Q: What does r2SCAN give for Zr₂Co₃Al (P-3m1)?
A: The maximum local moment m_max is 1.19 μB, the net magnetization is 0.26 T, the magnitude of the spin polarization at the Fermi level is 89 % and the energy by which FM order is favored over the best competing order is 45 meV per magnetic atom.

Q: What does PBE give for HfPdSb (F-43m)?
A: The formation energy from the elements is -0.51 eV atom⁻¹.

Task: estimate the r²SCAN+rVV10 result for Cs2KAlAs2 (Pccm).
Answer: net magnetization 0.00 μB/atom

Q: What does r²SCAN+rVV10 give for LiH₅TeO₆ (P1) (spin-unpolarized)?
A: The formation energy from the elements is -1.22 eV atom⁻¹.